Computed values

At the r2SCAN+D3(BJ)+SOC level, Bi$_2$OS$_2$ in P4/nmm (applied [001]–[100] shear of +4.5%) shows an E$_{strain}$ of 1.608 meV atom⁻¹ and a τ$_{shear}$ of 0.588 GPa.
According to GGA-PBEsol, wurtzite GaP in P63mc (+1% biaxial strain in the (11-20) plane) has an E$_{strain}$ of 2.104 meV atom⁻¹ and a mean in-plane normal stress in the tension-positive convention of 1.823 GPa.